Crystal; Case; Functional; Remark; Result
amorphous SiO₂ with 4.1 OH/nm²; "reaction O-H* + Mo(NMe2)4 → O-Mo(NMe2)3* + HNMe2 (Mo(NMe2)4 = tetrakis(dimethylamido)molybdenum) at a full inhibitor layer of bis(dimethylamino)dimethylsilane (bound by SiMe2(NMe2)2 + H* → SiC4H12N* + C2H7N; 2.1 per nm²), less one molecule per cell,, 1.45 nm² slab cell, gas phase at 10 Pa"; transition-state theory on rev-vdW-DF2//r²SCAN+rVV10; "not checked against measurements; one patch of a glass that a learned potential made; the reference layer relaxed to a lower form; the slab has a lower form; with estimated vibrations"; "base-10 logarithm of the per-site net rate in s⁻¹ at 150 °C, assuming no competing reactions -2.8; base-10 logarithm of the per-site net rate in s⁻¹ at 250 °C, assuming no competing reactions -3.0; base-10 logarithm of the per-site net rate in s⁻¹ at 350 °C, assuming no competing reactions -3.1"
amorphous Al₂O₃ with a surface F density of 7.2 nm⁻²; reaction F* + Hf(MeCp)2Me(OMe) → Me* + Hf(MeCp)2F(OMe) (Hf(MeCp)2Me(OMe) = methoxo(methyl)bis(methylcyclopentadienyl)hafnium), 2.22 nm² slab cell, gas phase at 10 Pa; transition-state theory on r²SCAN+rVV10; "this method missed its lab check on sticking probabilities; a lower path may exist; an unconfirmed saddle; one patch of a glass that a learned potential made; other bonds change too; the slab has a lower form; with estimated vibrations"; "base-10 logarithm of the per-site net rate in s⁻¹ at 150 °C, assuming no competing reactions -6.4; base-10 logarithm of the per-site net rate in s⁻¹ at 250 °C, assuming no competing reactions -2.8; base-10 logarithm of the per-site net rate in s⁻¹ at 350 °C, assuming no competing reactions -0.7; base-10 logarithm of the per-site net rate in s⁻¹ at 450 °C, assuming no competing reactions -0.9"
clean (110) surface of copper; reaction MoO2Cl2 → MoO2Cl* + Cl*, 1.08 nm² slab cell, gas phase at 10 Pa; transition-state theory on rev-vdW-DF2//r²SCAN+rVV10; "this method missed its lab check on sticking probabilities; a structure isn't fully relaxed; an upper limit; no saddle was found"; "base-10 logarithm of the per-site net rate in s⁻¹ at 150 °C, assuming no competing reactions 4.3; base-10 logarithm of the per-site net rate in s⁻¹ at 250 °C, assuming no competing reactions 4.2; base-10 logarithm of the per-site net rate in s⁻¹ at 350 °C, assuming no competing reactions 3.7; base-10 logarithm of the per-site net rate in s⁻¹ at 450 °C, assuming no competing reactions 1.5"
amorphous HfO2 with 6.7 OH per nm²; "reaction O-[C3H9Si]* + InCp → O-In* + [C3H9Si]C5H5 (InCp = (cyclopentadienyl)indium) at a full inhibitor layer of (dimethylamino)trimethylsilane (bound by SiMe3(NMe2) + H* → SiC3H9* + C2H7N; 2.5 per nm²), 1.19 nm² cell, gas at 10 Pa"; transition-state theory on r²SCAN+rVV10; "not checked against measurements; a higher saddle may lie on the way; from a constrained structure, not a true saddle; one patch of a glass that a learned potential made; with estimated vibrations"; "base-10 logarithm of the per-site net rate in s⁻¹ at 150 °C, assuming no competing reactions -24.1; base-10 logarithm of the per-site net rate in s⁻¹ at 250 °C, assuming no competing reactions -19.5; base-10 logarithm of the per-site net rate in s⁻¹ at 350 °C, assuming no competing reactions -16.3"